DFT results

r2SCAN predicts that an O atom (bonded to 1 In, 1 Ga and 1 Zn; 2.04 Å from the defect) at interstitial H (charge +1; as a hydroxyl; nearest metals Zn at 2.3 Å, Ga at 2.4 Å, In at 2.6 Å, Ga at 3.0 Å and In at 3.0 Å) in amorphous phase of In-Ga-Zn-O with 3:2:1 cation stoichiometry (remark: not checked against measurements; a learned potential made the glass; without the cell's charged background, about 0.2 eV higher per unit of positive charge; with the core hole its sign may differ) has an O 1s binding energy shift in the initial-state approximation, relative to the O mean in the pristine film of -0.10 eV and an initial-state O 1s core-level binding energy shift relative to the same atom in the defect-free structure of 0.05 eV.
r2SCAN predicts that an O atom (bonded to 3 In and 1 Ga; to 2 In and 1 Ga without the defect; 3.77 Å from the defect) at an O vacancy holding one H (charge +1; as H on metal; the missing O was bonded to 3 In and 1 Ga; nearest metals In at 2.0 Å, In at 2.1 Å, Ga at 2.4 Å, In at 2.6 Å and In at 3.8 Å) in amorphous In-Ga oxide (In:Ga = 1:1) (remark: not checked against measurements; a learned potential made the glass; without the cell's charged background, about 0.2 eV higher per unit of positive charge; with the core hole its sign may differ) has an O 1s binding energy shift in the initial-state approximation, relative to the O mean in the pristine film of 0.26 eV and an initial-state O 1s core-level binding energy shift relative to the same atom in the defect-free structure of 0.29 eV.
r2SCAN predicts that an O atom (bonded to 3 Ga; 3.10 Å from the defect) (the lower in shift of 2 such) at interstitial H (charge -1; as H on metal; nearest metals Ga at 1.7 Å, Ga at 1.8 Å, Ga at 2.6 Å, Zn at 2.7 Å and In at 3.1 Å) in amorphous phase of In-Ga-Zn-O with 1:4:1 cation stoichiometry (remark: not checked against measurements; a learned potential made the glass; usually not the lowest form at this charge; without the cell's charged background, about 0.2 eV higher per unit of positive charge; with the core hole its sign may differ) has an O 1s binding energy shift in the initial-state approximation, relative to the O mean in the pristine film of 0.18 eV and an initial-state O 1s core-level binding energy shift relative to the same atom in the defect-free structure of -0.04 eV.
r2SCAN gives an O atom (bonded to 3 In and 1 Ga; 2.69 Å from the defect) at an O vacancy holding two H (charge 0; as two H on metals; the missing O was bonded to 3 In; nearest metals In at 2.1 Å, In at 2.2 Å, In at 2.2 Å, In at 3.0 Å and In at 3.4 Å) in amorphous In-Ga-Zn oxide (In:Ga:Zn = 4:1:1) (remark: not checked against measurements; a learned potential made the glass; with the core hole its sign may differ) an O 1s binding energy shift in the initial-state approximation, relative to the O mean in the pristine film of 0.39 eV and an initial-state O 1s core-level binding energy shift relative to the same atom in the defect-free structure of -0.12 eV.
r2SCAN gives an O atom (bonded to 2 Ga and 1 Zn; 3.14 Å from the defect) at an O vacancy (charge 0; the missing O was bonded to 2 Ga and 1 Zn; nearest metals Ga at 1.5 Å, Ga at 1.6 Å, Zn at 2.4 Å, Ga at 3.3 Å and Zn at 3.5 Å) in amorphous phase of In-Ga-Zn-O with 1:3:6 cation stoichiometry (remark: not checked against measurements; a learned potential made the glass; with the core hole its sign may differ) an O 1s binding energy shift in the initial-state approximation, relative to the O mean in the pristine film of -0.33 eV and an initial-state O 1s core-level binding energy shift relative to the same atom in the defect-free structure of -0.26 eV.
r2SCAN gives an O atom (bonded to 4 In; 3.56 Å from the defect) at interstitial H (charge -1; as a hydroxyl; nearest metals Zn at 2.4 Å, In at 2.6 Å, In at 2.6 Å, In at 2.7 Å and In at 2.9 Å) in amorphous In-Zn-O with In:Zn = 5:1 (remark: not checked against measurements; a learned potential made the glass; metals trap two of the electrons, and in HSE06 such forms are almost never as stable as charge +1; includes a lasting rearrangement of the glass; without the cell's charged background, about 0.2 eV higher per unit of positive charge; with the core hole its sign may differ) an O 1s binding energy shift in the initial-state approximation, relative to the O mean in the pristine film of -0.14 eV and an initial-state O 1s core-level binding energy shift relative to the same atom in the defect-free structure of -0.23 eV.
r2SCAN gives an O atom (bonded to 2 In and 1 Ga; 3.43 Å from the defect) at interstitial H (charge +1; as a hydroxyl; nearest metals Ga at 2.5 Å, Ga at 2.5 Å, In at 2.8 Å, In at 2.8 Å and Ga at 3.2 Å) in amorphous InGaZnO4 (remark: not checked against measurements; a learned potential made the glass; includes a lasting rearrangement of the glass; without the cell's charged background, about 0.2 eV higher per unit of positive charge; with the core hole its sign may differ) an O 1s binding energy shift in the initial-state approximation, relative to the O mean in the pristine film of -0.57 eV and an initial-state O 1s core-level binding energy shift relative to the same atom in the defect-free structure of -0.20 eV.
r2SCAN gives an O vacancy holding one H (charge +1) in amorphous In-Zn-O with In:Zn = 1:1 (remark: not checked against measurements; a learned potential made the glass; without the cell's charged background, about 0.2 eV higher per unit of positive charge; with the core hole its sign may differ; some sites aren't minima in HSE06; some sites include a lasting rearrangement of the glass) a mean of 21 per-site averages of the initial-state O 1s XPS binding energy shift for oxygen within 4 Å of the defect, with respect to the same atoms in its absence of 0.09 eV, an initial-state chemical shift of the O 1s binding energy (average for neighbouring O atoms up to 4 Å from the defect, relative to their own defect-free values, lower end of the range over 21 sites) of -0.04 eV and an O 1s core-level shift ΔEB in the initial-state approximation, averaged over all O within 4 Å of the defect and referenced to those atoms without the defect (highest value among 21 sites) of 0.19 eV.
r2SCAN predicts that an O atom (bonded to 4 Zn; 2.62 Å from the defect) at an O vacancy holding one H (charge -1; as H on metal; the missing O was bonded to 1 Ga and 3 Zn; nearest metals Zn at 1.7 Å, Ga at 1.7 Å, Zn at 1.8 Å, Zn at 2.1 Å and Zn at 3.7 Å) in amorphous Ga-Zn-O with Ga:Zn = 1:1 (remark: not checked against measurements; a learned potential made the glass; it may ionize in a larger cell; metals trap two of the electrons; without the cell's charged background, about 0.2 eV higher per unit of positive charge; with the core hole its sign may differ) has an O 1s binding energy shift in the initial-state approximation, relative to the O mean in the pristine film of -0.02 eV and an initial-state O 1s core-level binding energy shift relative to the same atom in the defect-free structure of -0.45 eV.
r2SCAN gives an O atom (bonded to 3 In and 1 Zn; to 3 In without the defect; 2.98 Å from the defect) at an O vacancy (charge +2; the missing O was bonded to 3 In and 1 Zn; nearest metals Zn at 2.1 Å, In at 2.2 Å, In at 2.4 Å, In at 2.6 Å and In at 3.5 Å) in amorphous In-Ga-Zn oxide (In:Ga:Zn = 2:1:3) (remark: not checked against measurements; a learned potential made the glass; includes a lasting rearrangement of the glass; without the cell's charged background, about 0.2 eV higher per unit of positive charge; with the core hole its sign may differ) an O 1s binding energy shift in the initial-state approximation, relative to the O mean in the pristine film of 0.11 eV and an initial-state O 1s core-level binding energy shift relative to the same atom in the defect-free structure of 0.36 eV.
r2SCAN predicts that an O atom (bonded to 4 In; to 3 In without the defect; 2.79 Å from the defect) at an O vacancy holding two H (charge 0; as two H on metals; the missing O was bonded to 2 Ga and 1 Zn; nearest metals Ga at 1.6 Å, Ga at 2.1 Å, Zn at 2.1 Å, Ga at 3.2 Å and In at 3.5 Å) in amorphous phase of In-Ga-Zn-O with 10:1:1 cation stoichiometry (remark: not checked against measurements; a learned potential made the glass; includes a lasting rearrangement of the glass; with the core hole its sign may differ) has an O 1s binding energy shift in the initial-state approximation, relative to the O mean in the pristine film of -0.29 eV and an initial-state O 1s core-level binding energy shift relative to the same atom in the defect-free structure of 0.41 eV.
r2SCAN predicts that an O atom (bonded to 2 In and 2 Zn; 3.61 Å from the defect) at an O vacancy (charge 0; the missing O was bonded to 2 In and 2 Zn; nearest metals In at 1.7 Å, Zn at 1.7 Å, In at 2.4 Å, Zn at 2.7 Å and Zn at 3.1 Å) in amorphous phase of In-Ga-Zn-O with 5:1:6 cation stoichiometry (remark: not checked against measurements; a learned potential made the glass; with the core hole its sign may differ) has an O 1s binding energy shift in the initial-state approximation, relative to the O mean in the pristine film of 0.04 eV and an initial-state O 1s core-level binding energy shift relative to the same atom in the defect-free structure of 0.21 eV.
r2SCAN predicts that an O atom (bonded to 4 Zn; 3.65 Å from the defect) at interstitial H (charge -1; as H on metal; nearest metals Zn at 1.7 Å, Zn at 1.7 Å, Zn at 1.7 Å, Zn at 3.3 Å and Zn at 3.4 Å) in amorphous In-Zn-O with In:Zn = 1:5 (remark: not checked against measurements; a learned potential made the glass; usually not the lowest form at this charge; without the cell's charged background, about 0.2 eV higher per unit of positive charge; with the core hole its sign may differ) has an O 1s binding energy shift in the initial-state approximation, relative to the O mean in the pristine film of 0.12 eV and an initial-state O 1s core-level binding energy shift relative to the same atom in the defect-free structure of -0.25 eV.
r2SCAN predicts that an O atom (bonded to 4 Zn; to 3 Zn without the defect; 3.62 Å from the defect) at interstitial H (charge -1; as a hydroxyl; nearest metals Zn at 2.4 Å, Zn at 2.6 Å, Zn at 2.7 Å, Zn at 2.7 Å and Zn at 2.7 Å) in amorphous Ga-Zn-O with Ga:Zn = 1:5 (remark: not checked against measurements; a learned potential made the glass; metals trap two of the electrons, and in HSE06 such forms are almost never as stable as charge +1; includes a lasting rearrangement of the glass; without the cell's charged background, about 0.2 eV higher per unit of positive charge; with the core hole its sign may differ) has an O 1s binding energy shift in the initial-state approximation, relative to the O mean in the pristine film of 0.14 eV and an initial-state O 1s core-level binding energy shift relative to the same atom in the defect-free structure of 0.62 eV.
r2SCAN predicts that an O atom (bonded to 3 In and 1 Zn; to 4 In without the defect; 3.77 Å from the defect) at an O vacancy (charge +2; the missing O was bonded to 3 In and 1 Ga; nearest metals In at 2.4 Å, In at 2.4 Å, In at 2.5 Å, Ga at 2.6 Å and Ga at 2.6 Å) in amorphous In-Ga-Zn oxide (In:Ga:Zn = 2:3:1) (remark: not checked against measurements; a learned potential made the glass; includes a lasting rearrangement of the glass; without the cell's charged background, about 0.2 eV higher per unit of positive charge; with the core hole its sign may differ) has an O 1s binding energy shift in the initial-state approximation, relative to the O mean in the pristine film of -0.28 eV and an initial-state O 1s core-level binding energy shift relative to the same atom in the defect-free structure of -0.49 eV.
r2SCAN gives an O atom (bonded to 1 In and 2 Ga; 3.57 Å from the defect) at interstitial H (charge -1; as a hydroxyl; nearest metals In at 2.5 Å, In at 2.5 Å, In at 2.5 Å, Ga at 2.9 Å and Ga at 3.1 Å) in amorphous In-Ga oxide (In:Ga = 1:2) (remark: not checked against measurements; a learned potential made the glass; metals trap two of the electrons, and in HSE06 such forms are almost never as stable as charge +1; includes a lasting rearrangement of the glass; without the cell's charged background, about 0.2 eV higher per unit of positive charge; with the core hole its sign may differ) an O 1s binding energy shift in the initial-state approximation, relative to the O mean in the pristine film of -0.38 eV and an initial-state O 1s core-level binding energy shift relative to the same atom in the defect-free structure of 0.00 eV.
r2SCAN gives an O atom (bonded to 2 Ga; to 3 Ga without the defect; 3.84 Å from the defect) at interstitial H (charge -1; as a hydroxyl; nearest metals Ga at 2.4 Å, Ga at 2.4 Å, Ga at 2.9 Å, Ga at 3.3 Å and Ga at 3.4 Å) in amorphous Ga2O3 (remark: not checked against measurements; a learned potential made the glass; metals trap two of the electrons; includes a lasting rearrangement of the glass; without the cell's charged background, about 0.2 eV higher per unit of positive charge; with the core hole its sign may differ) an O 1s binding energy shift in the initial-state approximation, relative to the O mean in the pristine film of -0.32 eV and an initial-state O 1s core-level binding energy shift relative to the same atom in the defect-free structure of -0.36 eV.
r2SCAN gives an O atom (bonded to 2 Ga and 1 Zn; 3.00 Å from the defect) at an O vacancy (charge 0; the missing O was bonded to 2 Ga and 2 Zn; nearest metals Zn at 1.6 Å, Zn at 1.6 Å, Ga at 1.9 Å, Ga at 2.5 Å and Ga at 3.5 Å) in amorphous Ga-Zn-O with Ga:Zn = 2:1 (remark: not checked against measurements; a learned potential made the glass; with the core hole its sign may differ) an O 1s binding energy shift in the initial-state approximation, relative to the O mean in the pristine film of 0.06 eV and an initial-state O 1s core-level binding energy shift relative to the same atom in the defect-free structure of -0.02 eV.
r2SCAN predicts that an O atom (bonded to 1 In and 2 Ga; 2.80 Å from the defect) at an O vacancy (charge 0; the missing O was bonded to 1 Ga and 3 Zn; nearest metals Ga at 1.4 Å, Zn at 1.7 Å, Zn at 1.7 Å, Zn at 2.3 Å and Zn at 3.3 Å) in amorphous In-Ga-Zn oxide (In:Ga:Zn = 1:1:2) (remark: not checked against measurements; a learned potential made the glass; with the core hole its sign may differ) has an O 1s binding energy shift in the initial-state approximation, relative to the O mean in the pristine film of 0.06 eV and an initial-state O 1s core-level binding energy shift relative to the same atom in the defect-free structure of -0.19 eV.
r2SCAN predicts that an O atom (bonded to 2 In and 1 Zn; 1.77 Å from the defect) at interstitial H (charge -1; as a hydroxyl; nearest metals In at 2.6 Å, In at 2.8 Å, In at 2.8 Å, In at 2.8 Å and In at 3.2 Å) in amorphous In-Zn-O with In:Zn = 2:1 (remark: not checked against measurements; a learned potential made the glass; it may ionize in a larger cell; metals trap two of the electrons, and in HSE06 such forms are almost never as stable as charge +1; includes a lasting rearrangement of the glass; without the cell's charged background, about 0.2 eV higher per unit of positive charge; with the core hole its sign may differ) has an O 1s binding energy shift in the initial-state approximation, relative to the O mean in the pristine film of 0.19 eV and an initial-state O 1s core-level binding energy shift relative to the same atom in the defect-free structure of 0.07 eV.
r2SCAN predicts that an O atom (neighbours Ga at 1.87 Å (which has 5 O), Zn at 1.90 Å (3 O), Ga at 1.92 Å (6 O)) in amorphous Ga-Zn-O with Ga:Zn = 5:1 (quenched sample no. 4, free of defects) (remark: not checked against measurements; a learned potential made the glass) has an O 1s binding energy shift in the initial-state approximation, relative to the O mean in the pristine film of -0.26 eV.
r2SCAN gives an O atom (bonded to 1 In and 2 Ga; to 2 In and 2 Ga without the defect; 2.00 Å from the defect) at interstitial H (charge +1; as a hydroxyl; nearest metals In at 2.5 Å, Ga at 2.6 Å, In at 2.6 Å, Ga at 2.8 Å and In at 2.8 Å) in amorphous In-Ga oxide (In:Ga = 2:1) (remark: not checked against measurements; a learned potential made the glass; without the cell's charged background, about 0.2 eV higher per unit of positive charge; with the core hole its sign may differ) an O 1s binding energy shift in the initial-state approximation, relative to the O mean in the pristine film of 0.17 eV and an initial-state O 1s core-level binding energy shift relative to the same atom in the defect-free structure of 0.01 eV.
r2SCAN predicts that an O atom (bonded to 2 In and 2 Ga; 3.17 Å from the defect) at an O vacancy (charge +2; the missing O was bonded to 2 In, 1 Ga and 1 Zn; nearest metals In at 2.1 Å, Ga at 2.4 Å, In at 2.7 Å, Zn at 2.7 Å and In at 3.5 Å) in amorphous In-Ga-Zn oxide (In:Ga:Zn = 2:1:1) (remark: not checked against measurements; a learned potential made the glass; without the cell's charged background, about 0.2 eV higher per unit of positive charge; with the core hole its sign may differ) has an O 1s binding energy shift in the initial-state approximation, relative to the O mean in the pristine film of 0.48 eV and an initial-state O 1s core-level binding energy shift relative to the same atom in the defect-free structure of 0.19 eV.